| Formula | Space group | System | Method | Remark | Result |
|---|---|---|---|---|---|
| the gas-phase dissociative electron attachment e⁻ + Ti(OiPr)4 → Ti(OiPr)3 + OiPr⁻ | - | - | ωB97M-V//ωB97X-D3(BJ) | not checked against measurements | thermochemical threshold energy at 0 K 2.30 eV |
| gas-phase dissociation Co(SiH3)(CO)2⁺ (rearranged) → Co(SiH3)(CO) + CO⁺ | - | - | ωB97M-V//ωB97X-D3(BJ) | not checked against measurements | dissociation energy at 0 K 7.97 eV |
| reactant complex of the gas-phase ligand exchange CuI + SiH3N(CH3)2 → Cu(N(CH3)2) + SiH3I | - | spin-zero state | PW6B95-D3(BJ)//ωB97X-D3(BJ) | not checked against measurements | enthalpy at 298 K relative to the separated reactants -132.7 kJ/mol |
| otherwise hydrogen-covered silicon (001)-(2×1) surface with SB steps in the rebonded configuration | - | reaction SiCl4(g) → SiCl3* + Cl* (dissociative adsorption) at the two atoms of the upper terrace's last dimer (bare Si and bare Si), surface cell area 4.73 nm² | r2SCAN+rVV10 | this method missed its lab check on barriers; a barrierless path may exist | activation barrier (from the adsorbed state) 0.45 eV; transition-state energy (relative to the separated reactants) 0.07 eV; reverse barrier 2.52 eV; overall barrier (largest rise from any state to a later one) 0.45 eV |
| reaction SiH$_3$(a) → SiH$_2$(a) + H(a) on IrSi(011), Si termination, b < a < c axis convention | - | - | harmonic transition-state theory on rev-vdW-DF2 | this method missed its lab check on barriers; the saddle is mainly another motion than the bond's breaking; further bonds break past the saddle | log10 of the forward rate constant in s⁻¹ (200 °C) 8.4; log10 of the forward rate constant in s⁻¹ (300 °C) 9.2; log10 of the forward rate constant in s⁻¹ (400 °C) 9.7; log10 of the backward rate constant in s⁻¹ (300 °C, per site at unit coverages) 6.6 |
| amorphous indium zinc oxide with an atomic In:Zn ratio of 5:1 | - | In atom (bonded to 5 O; 2.84 Å from the defect) at interstitial H (charge -1; as a hydroxyl; nearest metals In at 2.4 Å, In at 2.7 Å, In at 2.7 Å, In at 2.7 Å and In at 2.8 Å) | DFT (r2SCAN) | not checked against measurements; a learned potential made the glass; it may ionize in a larger cell; metals trap two of the electrons, and in HSE06 such forms are almost never as stable as charge +1; without the cell's charged background, about 0.2 eV higher per unit of positive charge; with the core hole its sign may differ | initial-state In 1s binding-energy shift (relative to its element's mean in the defect-free film) 0.19 eV; initial-state In 1s binding-energy shift (relative to the same atom without the defect) 0.13 eV |
| C | Fd-3m | O on C's site, charge -1, spin 1/2, about Cs symmetry, nucleus: C with 4 C at 1.47 to 1.55 Å, 1.47 Å from the atom with the most spin, mean of 2 alike | hybrid DFT (HSE06) | - | principal ¹³C hyperfine value (smallest in size) -22.9 MHz; principal ¹³C hyperfine value (middle in size) -25.4 MHz; principal ¹³C hyperfine value (largest in size) -26.1 MHz; core-polarization part of the isotropic ¹³C hyperfine coupling 3.14 MHz |
| amorphous SiO$_2$ with 4.1 OH/nm² | - | band of the Si-O stretch of OH bonded to Si (mixed with the motion of the slab's own bonds; the lower in wavenumber of 2 such; one mode per cell) at the reacting site after the step O-H* + SiMe2(NMe2)2 → O-SiMe(NMe2)2* + CH4, 1.5 nm² supercell | r2SCAN+rVV10 | one small patch, and a learned potential made the glass; the product may have lower forms | mean length of the stretching bonds 1.626 Å; Cartesian force constant between the bond's two atoms (along the bond) 25.9 eV/Å²; share of the named motion in the band 70 % |
| reaction cyclo[CH2CH2CH2CH2CH2CH2]* → cyclo[CH2CH2CH2CH2CH2CH]* + H* on Si-terminated TiSi(210) (axes b < c < a) | - | - | rev-vdW-DF2 | this method missed its lab check | activation barrier from the adsorbed reactant 1.13 eV; energy of the transition state relative to the gas-phase reactant 0.54 eV |
| 4-atom Mo cluster on the β-Si$_3$N$_4$(10$\bar{1}$0) surface with NH$_2$ and NH groups at 4.5 and 4.5 per nm², respectively | - | unreacted with the surface | HSE06+D3(BJ)//r2SCAN+rVV10 | the same calculation in r2SCAN+rVV10 missed its lab check; may include a change of the surface itself; rests on an intact structure that is metastable against reacting with the surface | energy of the heaped or upright form less the flat-lying form -0.03 eV |
| the gas-phase dissociative electron attachment e⁻ + InHMeCl → InMeCl + H⁻ | - | - | ωB97M-V//ωB97X-D3(BJ) | not checked against measurements | thermochemical threshold energy at 0 K 2.17 eV |
| orthorhombic Sr$_2$Pd | Pnma | lattice parameters b < a < c | DFT (r2SCAN) | - | lattice constant a 8.328 Å; lattice constant b 4.812 Å; lattice constant c 9.808 Å |
| initially bare a-Al$_2$O$_3$ with 7.2 HCl adsorbed per nm² | - | reaction HCl(g) → HCl(surface, split or whole), surface unit cell of 1.11 nm² | rev-vdW-DF2//r2SCAN+rVV10 | not checked against measurements; a rebuilt layer, which a real surface needn't reach; one patch of a glass that a learned potential made | mean reaction energy (from zero up to this coverage) -1.20 eV; mean reaction energy (from 5.4 per nm² up to this coverage) -0.71 eV |
| an isolated pair of neutral S and Ga atoms | - | lowest electronic state found, relative to the separate atoms | scalar-relativistic Hartree-Fock | not checked against measurements | interaction energy (1.1 Å apart) 48.29 eV; interaction energy (1.2 Å apart) 31.37 eV; interaction energy (1.3 Å apart) 19.68 eV; interaction energy (1.4 Å apart) 11.64 eV; interaction energy (1.5 Å apart) 6.204 eV; interaction energy (1.6 Å apart) 2.648 eV |
| second intermediate in the aqueous cleavage of the Si-O bond of Si(CH3)(OH)2-OSiH3 (a cluster model of a low-k organosilicate) by water (helped by H2SO4) | - | 3 further explicit waters, etchant at 1 mol/L, its parts already together, associative path; at this point: adduct | ωB97M-V/SMD//B3LYP-D4 | - | Si-O Wiberg bond order (bond to the leaving group) 0.36; intrinsic atomic orbital charge on the central Si 1.78 e; intrinsic atomic orbital charge on the leaving O -0.85 e |
| clean (001) surface of C54-type TiSi$_2$ | - | HfCl4 adsorbed on a full inhibitor layer of ethanol (bound by EtOH → C2H5O* + H*; 5.1 per nm²), less one molecule per cell,, 1.57 nm² surface unit cell | transition-state theory on rev-vdW-DF2//r2SCAN+rVV10 | not checked against measurements; the slab has a lower form; with estimated vibrations | Arrhenius activation energy of molecular desorption (250 °C) 0.38 eV; log10 of the rate constant of molecular desorption in s⁻¹ (150 °C) 11.9; log10 of the rate constant of molecular desorption in s⁻¹ (250 °C) 12.8 |
| the reaction N2H4* → 2 NH2* on Rh(111) precovered with 7.9 NH per nm² | - | 1.01 nm² cell | harmonic transition-state theory on optB88-vdW//rev-vdW-DF2 | the same calculation in rev-vdW-DF2 missed its lab check on clean surfaces' barriers; the layer rearranges into a higher form than its reference, and a lower one may exist; the barrier may be too high, as the path starts above the reactants' lowest state | log10 of the forward rate constant in s⁻¹ (200 °C) 4.7; log10 of the forward rate constant in s⁻¹ (300 °C) 6.1; log10 of the forward rate constant in s⁻¹ (400 °C) 7.0; log10 of the backward rate constant in s⁻¹ (300 °C, per site at unit coverages) 4.2 |
| bare W(110) | - | inhibitor layer of benzaldehyde (bound by benzaldehyde → C7H5O* + ½ H2), 1.48 nm² cell | r2SCAN+rVV10 | this method missed its lab check on layers' densities and losses | reaction energy per added molecule (from 0 to 0.7 per nm²) -4.11 eV; reaction energy per added molecule (from 0.7 to 1.3 per nm²) -4.24 eV; reaction energy per added molecule (from 1.3 to 2 per nm²) -3.46 eV; reaction energy per added molecule (from 2 to 2.7 per nm²) -1.49 eV |
| gas-phase dissociative ionization e⁻ + Ni(allyl)2 → Ni(allyl) + allyl⁺ + 2 e⁻ | - | - | B2GP-PLYP-D3(BJ)//ωB97X-D3(BJ) | not checked against measurements | thermochemical threshold energy at 0 K 11.89 eV |
| wurtzite GaN | - | Au$_{Ga}$, M$_{tot}$ = 2 μ_B at q = 0, M$_{tot}$ = 1 μ_B at q = -1 | hybrid DFT (HSE06) | - | transition level above valence band (0/-1) 1.53 eV; transition level below conduction band (0/-1) 1.69 eV |
| B-doped wurtzite Al$_{0.67}$Sc$_{0.33}$N with B on 16.7% of cation sites | - | (0001) film, biaxial strain ε = +3%, one quasi-random cation arrangement in an Al$_{24}$Sc$_{16}$B$_8$N$_{48}$ cell | DFT (LDA) | not checked against measurements | lattice constant a 3.295 Å; lattice constant c 4.586 Å |
| rock salt GaN with Mg on 33.3% of the cation sites and Ta on 16.7% of the cation sites | - | stress-free, one quasi-random Ga24Mg16Ta8N48 cell | DFT (r2SCAN) | the same calculation in r2SCAN+rVV10 missed its lab check | energy relative to the wurtzite phase 258.0 meV per formula unit |
| gaseous Cu(P(CH3)3)Cp | - | 10 Pa mixed with 100 Pa of N$_2$ | unimolecular rate theory on CCSD(T)//PBE0-D3(BJ) | the same calculation in ωB97M-V missed its lab check on main-group rates | log10 of an upper bound on the total one-step unimolecular decomposition rate in s⁻¹ (100 °C) -13.8; log10 of an upper bound on the total one-step unimolecular decomposition rate in s⁻¹ (200 °C) -6.9; log10 of an upper bound on the total one-step unimolecular decomposition rate in s⁻¹ (300 °C) -2.4; log10 of an upper bound on the total one-step unimolecular decomposition rate in s⁻¹ (400 °C) 0.7; temperature at which an upper bound on the total one-step unimolecular decomposition rate reaches 0.01 s⁻¹ 310 °C |
| amorphous InGaZnO_x (In/Ga/Zn molar ratio 10/1/1) | - | O atom (bonded to 2 In and 1 Ga at 1.83 to 2.13 Å) (the higher in coupling of 2 such), pristine, quenched model 1 | r2SCAN with semicore states | such values missed their lab check; a learned potential made the glass | quadrupole coupling C_Q of ¹⁷O 4.66 MHz |
| added Ru atom in a-La$_2$Si$_2$O$_7$ | - | q = +4, midgap Fermi level, mean over the most stable site in each supercell | DFT (r2SCAN) | not checked against measurements; a learned potential made the glass | solution energy (against bulk Ru) 4.93 eV; solution energy (against a free Ru atom) -1.34 eV |
| m-HfO$_2$ | - | N$_{O}$, O site in a shell of 3 Hf, mean radius 2.08 Å, charge states +3 and +2 with net moments of 0 μB and 1 μB respectively, the +2 state being metastable | hybrid DFT (HSE06) | one charge is never the lowest (negative U); a lower electronic state was found; the carrier changes its orbital on the way; one vibration describes it poorly; from an extrapolated curve; such barriers missed their lab check, and real ones can be far lower | classical capture barrier from the configuration-coordinate curves (electron capture at charge +3) 0.00 eV |
| InGaZnO$_4$ (amorphous, quench rate = 270 K/ps) | - | In atom (bonded to 6 O; 3.59 Å from the defect) at interstitial H (charge -1; as H on metal; nearest metals Zn at 1.6 Å, In at 1.8 Å, Ga at 2.5 Å, Zn at 3.0 Å and In at 3.2 Å) | LAK on r2SCAN geometries | such values missed their lab check, which had only other elements; a learned potential made the glass; usually not the lowest form at this charge | quadrupole coupling C_Q of ¹¹⁵In -250 MHz |
| first saddle point on the pathway for aqueous-phase Si–N cleavage by H$_3$PO$_4$ in a Si(NH$_2$)$_2$F–NH$_2$ cluster representing silicon nitride | - | 3 further explicit waters, etchant at 1 mol/L, associative path; at this point: Si-O forms | ωB97M-V/SMD//B3LYP-D4 | - | Si-N Wiberg bond order (bond to the leaving group) 0.53; intrinsic atomic orbital charge on the central Si 1.91 e; intrinsic atomic orbital charge on the leaving N -0.82 e; Si-O Wiberg bond order (forming bond) 0.04 |
| Si-terminated CoSi$_2$(111) surface with one Si atom at 6.1 Å depth replaced by W | - | - | RPBE on rescaled rev-vdW-DF2 geometries | the same calculation in rev-vdW-DF2 missed its lab check on pure metals; the thin clean slab is slightly more stable with its upper planes slid | substitution energy (W taken from solid W, Si returned to solid Si) 0.80 eV |
| 4H-SiC | P6$_3$mc | Cu$_{Si}$, 4H polytype, charge -2, spin 1/2, on the hexagonal site of Si, about Cs symmetry, nucleus: C with 4 Si at 1.88 to 1.90 Å, 4.76 Å from the atom with the most spin, mean of 4 alike | r2SCAN on HSE06 geometries | in a test radical the isotropic part was over 25% off the all-electron value | isotropic ¹³C hyperfine coupling a 3.95 MHz; axial ¹³C hyperfine coupling b (A∥ = a + 2b) 1.16 MHz |
| gaseous InMe(NH3) | - | name: ammine(methyl)indium | ωB97M-V without VV10//ωB97X-D3(BJ) | not checked against measurements | mean static electronic polarizability 12.7 Å³ |
| InP (F-43m) with C on 6.25% of the P sites (1.2×10²¹ cm⁻³) | - | periodic array of neutral dopants, at the undoped r2SCAN+rVV10 lattice, no spin-orbit coupling | TASK on r2SCAN geometries | not checked against measurements | band velocity relative to the undoped band's (corrected for the array's band folding, at the Fermi surface) 0.97; spectral weight kept by the unfolded band (at the Fermi surface) 97 %; share of the band on C (at the Fermi surface) 5.9 %; share of the band on the replaced atom before doping (at the Fermi surface) 4.6 % |